Calculated properties

With DFT (r2SCAN), we obtain for an excess nitrogen atom in a-TaC (one supercell, lowest-energy site, Ta at 2.09, 2.10, 2.21, 2.23 and 2.45 Å) (remark: a most stable site has a host atom moved to another place, and a lower one may have been missed; a learned potential made the glass) a Bader charge of N of -1.61 e, a rough partial volume of N of 1.9 Å³ and a largest displacement of a host atom (one of C) of 2.02 Å.
With DD-r²SCAN + one-dimensional multiphonon theory with HSE06 coupling, we obtain for the C$_\text{N}$ defect in orthorhombic Si$_2$N$_2$O (Cmc2$_1$) (total magnetization (μB): 1 for q = 0, 0 for q = -1) (remark: other routes probably dominate; such values missed their lab check badly, and real capture can be far faster) a direct multiphonon capture cross-section at 300 K (hole capture at charge -1) of 9.4e-23 cm².
With hybrid DFT (HSE06), we obtain for the V_CH complex close to the SiO$_2$-on-polar-4H-SiC interface (depth 3.8 Å in the 4H-SiC, SiO$_2$ on Si-face (0001), interface 1) (remark: one site in one model; this method missed its lab check) an isotropic Si-29 hyperfine coupling of the atom with the most spin (charge state +2) of -113.6 MHz.
Calculations on the cleavage of the Ge–Si bond by aqueous F⁻ in the GeH$_2$(SiH$_3$)-SiH$_3$ cluster model of SiGe (etchant at 1 mol/L, no additional explicit waters, direct adduct-free path) with ωB97M-V/SMD//B3LYP-D4 (remark: this method missed its lab check; with so few waters the separated reactants lie too high, so the etchant seems too reactive) yield a Gibbs energy of the reactant complex relative to the separated reactants (25 °C) of 16.7 kJ/mol and a Gibbs energy of the product complex relative to the separated reactants (25 °C) of 85.6 kJ/mol.
Calculations on thermal ALD of NiSi on Ni/Si-terminated NiSi(010) (axes b < a < c) from Ni(dmap)2, then Si2Cl6, then H2 (doses: 10 Pa for 2 s then 100 Pa for 10 s then 100 Pa for 10 s, with 5 s purges, dmap: 1-dimethylamino-2-propoxide) with a mean-field microkinetic model on rev-vdW-DF2 (worse than guessing on published processes) (remark: this model missed its lab check; growth from the precursor alone may be false; the precursor already loosens a ligand as it lands; the model has no sink for the precursor's carbon, so any that stays limits growth; saturation is unsure, as dense layers rebuild the surface; unlimited, CVD-like growth from an endless supply of gas, off the film's composition, with solid C favoured) yield a net Ni growth per cycle (200 °C) of 0.68 atoms/nm², a net Si growth per cycle (200 °C) of 0.00 atoms/nm², a net Ni growth per cycle (300 °C) of 7.8 atoms/nm², a net Si growth per cycle (300 °C) of 0.027 atoms/nm², a net Ni growth per cycle (400 °C) of 1800 atoms/nm² and a net Si growth per cycle (400 °C) of 0.79 atoms/nm².
With rev-vdW-DF2, we obtain for an isolated Ge atom adsorbed on the basal plane of single-layer 1T-PtS$_2$ (remark: the same calculation in r2SCAN+rVV10 missed its lab check on barriers) a hopping diffusion barrier in the easiest direction of 0.115 eV.
With PBEsol ΔSCF on r²SCAN+rVV10 geometries, we obtain for a surface O atom (bonded to H and 3 La, and to Mo of the adsorbate; donating an H bond to Cl; 0.1 Å below the adsorbate-free surface's top heavy atom) beside intact adsorbed MoO2Cl2 on hydroxylated hexagonal La2O3(0001), with 10.0 OH per nm² (coverage 0.83 per nm²) (remark: its lab check passed, but had no case like this; one of several forms of this termination; the surface is metastable, as it has a lower form; partly dissociated, with a bond stretched by over 18%; a bond of the surface opens; a little less sure, as it converged slowly) a core-level O 1s binding energy (from the vacuum level of the adsorbate-free surface, calibrated to one measured line) of 534.54 eV.
Calculations on Nb in solid solution in cubic HfN (Fm$\bar{3}$m) (element-rich limits at μ$_i$ = μ$_i$(pure element) or where a vacancy formation energy reaches zero, other compounds neglected) with DFT (r2SCAN) (remark: not checked against measurements) yield an equilibrium activation energy of diffusion as an interstitial, from its most stable site (Hf-rich) of 12.06 eV and an equilibrium activation energy of diffusion as an interstitial, from its most stable site (N-rich) of 12.94 eV.
Calculations on a surface Mo atom (bonded to 10 Mo, and to 2 C of the adsorbate; 0.1 Å above the adsorbate-free surface's top heavy atom; one of 3 alike) beside intact adsorbed NiCp2 on bare Mo(110) slab (surface concentration Γ = 0.89 nm⁻²) with PBEsol ΔSCF on r²SCAN+rVV10 geometries (remark: its lab check passed, but had no case like this; partly dissociated, with a bond stretched by over 18%; at best metastable, as a reacted form is lower) yield a core-level Mo 3d5/2 binding energy (from the Fermi level, calibrated to one measured line) of 227.77 eV and a core-level Mo 3d5/2 binding-energy shift (relative to the substrate's own line) of -0.13 eV.
Calculations on Sc$_\text{Al}$-Li$_\text{Al}$ in AlN (charge +1, spin 3/2, about Cs symmetry, nucleus: Sc with 4 N at 2.03 to 2.08 Å, part of the defect, 3.02 Å from the atom with the most spin) with PBEsol on HSE06 geometries yield a net spin on the atom (in its Voronoi cell) of 0.011 electrons.
With r²SCAN-D4/SMD//B3LYP-D4, we obtain for the aqueous hydrolysis of the silicon model compound Si(OH)$_3$-Si(SiH$_3$)$_3$ at the Si-Si bond (microsolvated by 3 additional waters, in pure water, associative channel) (remark: this method missed its lab check) a Gibbs energy of the reactant complex relative to the separated reactants (25 °C) of 3.4 kJ/mol, a Gibbs energy of the first intermediate relative to the separated reactants (adduct, 25 °C) of 54.1 kJ/mol, a Gibbs energy of the second transition state relative to the separated reactants (Si-Si breaks and H transfer, 25 °C) of 59.6 kJ/mol, a Gibbs energy of the second intermediate relative to the separated reactants (with the bond broken and a new group on the center, 25 °C) of 28.9 kJ/mol, a Gibbs energy of the third transition state relative to the separated reactants (2 H transfers, 25 °C) of 23.7 kJ/mol and a Gibbs energy of the product complex relative to the separated reactants (25 °C) of -77.5 kJ/mol.
Calculations on V$_\text{Ge}$-Hf$_\text{Ge}$ in α-quartz GeO$_2$ (P3$_1$21) (charge -1, spin 1/2, about C1 symmetry, nucleus: Ge with 4 O at 1.70 to 1.78 Å, 4.01 Å from the atom with the most spin) with DD-PBE0 on HSE06 geometries (remark: the isotropic part lacks core polarization) yield an isotropic ⁷³Ge hyperfine coupling a of -0.52 MHz and an axial ⁷³Ge hyperfine coupling b (A∥ = a + 2b) of -0.14 MHz.
With optB88-vdW//rev-vdW-DF2, we obtain for the NH$_2$NH adsorbate on Ir(211) with an existing adlayer of 1.6 C5H4Me per nm² (A = 1.82 nm²) (remark: the same calculation in rev-vdW-DF2 missed its lab check on clean surfaces) a formation energy (against NH3(g) and H2(g)) of 0.35 eV.
With rev-vdW-DF2, we obtain for the band of the bend of OH bonded to Si (mixed with the Si-O stretch of OH bonded to Si; motion of the slab's own bonds; one mode per cell) at the reacting site after the step H2O(g) → OH* + H* (at two bonded surface atoms (bare Si and bare Si)) on otherwise H-passivated (110) surface of Si (simulation cell of 1.3 nm²) (remark: not checked against measurements; the product may have lower forms) an infrared intensity (per cell, field normal to the surface) of 7.8 km/mol.
Calculations on a Si atom (bonded to N and 3 C) of intact adsorbed SiMe3(NMe2) on bare Cu(100) slab (surface concentration Γ = 0.99 nm⁻²) with r²SCAN on r²SCAN+rVV10 geometries (remark: the hole is probably overscreened in this small cell) yield a Bader charge of Si (with the core hole, counting its charge) of 2.07 e and an adsorbate's gain of Bader electrons with the core hole (which overstates the charge transfer) of 0.35.
With PBE0-D3(BJ) on r²SCAN+rVV10 geometries, we obtain for the reaction Si-O + NH3 → Si-NH2 + H-O of one molecule with one Si-O bond in amorphous SiO$_2$ (densified) (single typical site: bond length 1.61 Å, Si under attack with 4 O neighbors, departing O with 2 Si neighbors and a bond angle of 148°) (remark: the glass is a bond-switching model) a theoretical gap of the cell at Γ (before the molecule comes) of 8.19 eV, a theoretical gap of the cell at Γ (with the molecule beside it, before it reacts) of 6.25 eV and a theoretical gap of the cell at Γ (in the product) of 7.67 eV.
With HSE06 ΔSCF on r²SCAN geometries, we obtain for Sn on Hf's site next to W on Hf's site in monoclinic HfO2 (P21/c) (charge +2, atom: W with 7 O at 1.87 to 2.23 Å, part of the defect) (remark: such values missed their lab check, which had only other elements) a core-level W 4f binding-energy shift (relative to W on Hf's site at charge +2) of -0.13 eV.
With DD-PBE0, we obtain for molecular O$_2$ trapped interstitially in an amorphous In/Ga/Zn oxide, In:Ga:Zn = 1:4:1 (remark: a learned potential made the glass; not checked against measurements, and a related check on crystals missed) a standard deviation over sites beside voids of the transition level (0/-2) of 0.23 eV, a standard deviation over sites beside voids of the transition level (0/-1) of 0.35 eV and a standard deviation over sites beside voids of the transition level (-1/-2) of 0.30 eV.
Calculations on a free-standing (010) film of 6 cation layers cut from polar orthorhombic (Pca21) Hf0.5Zr0.5O2 (polar axis c, Hf and Zr in alternate planes, 1×2 cell, bare) with PBEsol on r²SCAN+rVV10 geometries (remark: not checked against measurements; it may have no barrier to the lower form; only metastable) yield a magnitude of the difference between its faces' vacuum levels of 0.75 eV.
Calculations on germanium atoms randomly occupying rhodium lattice sites in cubic Rh (Fm$\bar{3}$m) (2.9 defects per 100 lattice sites) with DFT (PBEsol) yield a root-mean-square displacement of the atoms from their lattice sites of 0.02 Å and a largest principal strain against the perfect crystal at equal volume (in any cell, uncertain by up to 2 points) of 0.2 %.
With DFT (r2SCAN), we obtain for an extra Mg atom in amorphous Hf41Si11N48 (relaxed from the largest voids, mean over sites) (remark: a learned potential made the glass) a Bader charge of Mg (at the easiest hop's saddle) of 1.62 e, a Bader volume of Mg (at the easiest hop's saddle) of 5.8 Å³, a magnetic moment of Mg (at the easiest hop's saddle) of 0 μB and a distance from Mg to its nearest atom (at the easiest hop's saddle) of 1.99 Å.
With B3LYP-D4/C-PCM, we obtain for the intermediate in the aqueous cleavage of the Si-Si bond of Si(SiH3)(OH)2-SiH3 (a cluster model of silicon) by HF (2 further explicit waters, etchant at 1 mol/L, associative path; at this point: adduct) a Si-Si distance (bond to the leaving group) of 2.356 Å, a Si-F distance (new bond) of 1.806 Å and an angle between the new bond and the bond to the leaving group of 86 degrees.
With LC-ωPBE-D3(BJ)/SMD//B3LYP-D4, we obtain for the aqueous cleavage of the Si-O bond of Si(OH)3-OSi(CH3)3 (a cluster model of a silylated oxide or low-k film) by F⁻ (3 further explicit waters, etchant at 1 mol/L, associative path) (remark: this method missed its lab check) a Gibbs energy barrier at 25 °C (largest rise from the reactants or any minimum reached first) of 86.4 kJ/mol and a log10 of the Eyring rate per bond in s⁻¹ (25 °C, 1 mol/L of etchant) of -2.3.
Calculations on the splitting of adsorbed HCN into adsorbed CN and one hydrogen adatom on the silicon-terminated (210) face of HfSi (axis lengths b < c < a) with harmonic transition-state theory on optB88-vdW//rev-vdW-DF2 (remark: the same calculation in rev-vdW-DF2 missed its lab check on barriers) yield a log10 of the forward rate constant in s⁻¹ (200 °C) of 6.1, a log10 of the forward rate constant in s⁻¹ (300 °C) of 7.5, a log10 of the forward rate constant in s⁻¹ (400 °C) of 8.4, a log10 of the backward rate constant in s⁻¹ (300 °C, per site at unit coverages) of 7.4 and a log10 of the reaction probability per collision from the gas (300 °C) of 0.0.
With ωB97X-D3(BJ), we obtain for gas-phase ligand exchange between SiH$_3$N(CH$_3$)$_2$ and SiCl(CH$_3$)$_3$ to form SiH$_2$ClN(CH$_3$)$_2$ and SiH(CH$_3$)$_3$ a Si-H distance (reacting bond in the first reactant) of 1.49 Å, a Si-H Mayer bond order (reacting bond in the first reactant) of 0.95, a Hirshfeld charge on the Si in the first reactant of 0.34 e, a Si-Cl distance (reacting bond in the second reactant) of 2.08 Å, a Si-Cl Mayer bond order (reacting bond in the second reactant) of 1.09 and a Hirshfeld charge on the Si in the second reactant of 0.39 e.
Calculations on the reaction Rh(CH$_2$CHCH$_2$)(CO)$_2$* → Rh(CH$_2$CCH$_2$)(CO)$_2$* + H* on Si-terminated MnP-type RhSi(011) (axes b < a < c) precovered with 12.6 Si per nm² (A = 1.58 nm²) with harmonic transition-state theory on RPBE//rev-vdW-DF2 (remark: the barrier may be too high, as the path starts above the reactants' lowest state; the search may have missed a lower arrangement of the layer; may be too fast, as any rise to the separated fragments isn't counted) yield a log10 of the reaction probability per collision from the gas (300 °C) of -17.1.
With r²SCAN-D4//ωB97X-D3(BJ), we obtain for the reactant complex of the gas-phase abstraction Ta((CH3)3CN)(N(CH3)2)3 + CH3 → Ta(CH3C(CH2)(CH3)N)(N(CH3)2)3 + CH4 (S = 1/2) (remark: not checked against measurements) an enthalpy at 298 K relative to the separated reactants of -4.4 kJ/mol.
With PBEsol at r²SCAN's lattice, we obtain for H$_\text{i}$-C$_\text{As}$ in zinc-blende BAs (charge 0, C3v symmetry, local vibrational mode: the 3rd highest of 9, shared by the defect's H and C, 2-fold degenerate) a harmonic wavenumber (64-site cell, one k-point) of 827 cm-1.
With HSE06 + transition-state theory with a kT/h prefactor, we obtain for a near-interface Ge dangling bond with two Si and one Ge back-bonds at SiO$_2$ on strain-relaxed Si$_{0.5}$Ge$_{0.5}$(001) (1.4 Å into the Si0.5Ge0.5 from interface 1, total charge 0, reaction: Ge• + H2O → Ge-OH + H) (remark: one path at one site in one model; the released atom ends up bonded, not free; not checked against measurements) a log10 of the zero-point-corrected forward rate per second (at 125 °C) of -4.9, a log10 of the zero-point-corrected forward rate per second (at 400 °C) of 2.6, a log10 of the zero-point-corrected reverse rate per second (at 125 °C) of 3.8 and a log10 of the zero-point-corrected reverse rate per second (at 400 °C) of 7.8.
Calculations on an N vacancy with added H near the interface of Si3N4 on the polar faces of Al0.25Ga0.75N (1.2 Å into the amorphous Si3N4 from interface 1, the metal face, (0001), of Al0.25Ga0.75N against Si3N4) with TASK (remark: one site in one model; a metastable level in HSE06; the same calculation in HSE06 missed its lab check) yield a transition level above valence band of Al0.25Ga0.75N (+1/0) of 1.61 eV.
With RPBE on r²SCAN+rVV10 geometries, we obtain for an MFM capacitor at V = 0 (film: Pca21 Hf$_{0.5}$Zr$_{0.5}$O$_2$ (001), both electrodes: Mo (110)) (8 cation planes thick, ordered alloy, bcc Mo strained to fit the film, abrupt single-domain model, polarization counted from cubic fluorite, with W in place of all the outermost cations and 1 O added for each outermost cation at its top interface) (remark: not checked against measurements) a difference between the polarities in the two interfaces' mean electron barrier (polarized up minus down) of -0.33 eV.
Calculations on an In atom (bonded to 5 O at 2.07 to 2.18 Å) in amorphous In-Ga oxide (In:Ga = 1:1) (defect-free, quenched sample 8) with DFT (r2SCAN) (remark: such values missed their lab check, which had only other elements; a learned potential made the glass) yield a quadrupole coupling C_Q of ¹¹⁵In of 137 MHz and a field-gradient asymmetry η of 0.80.